Calculated properties

[r2SCAN with half a core hole] amorphous InGaZnO4 quenched at 270 K/ps, O atom (of a hydroxyl; neighbours Ga at 2.00 Å (which has 4 O), Zn at 2.04 Å (4 O), Zn at 2.10 Å (4 O); H at 0.983 Å; 0.98 Å from the defect) at interstitial H (charge +1; as a hydroxyl; nearest metals Ga at 2.4 Å, Zn at 2.4 Å, Zn at 2.6 Å, Zn at 2.9 Å and Zn at 3.2 Å) (remark: such values missed their lab check; a learned potential made the glass): O K-edge XANES onset shift (same atom, with defect minus without) = 2.80 eV, shift of the intensity-weighted mean energy of the O K-edge absorption vs. the same atom with the defect absent = 1.55 eV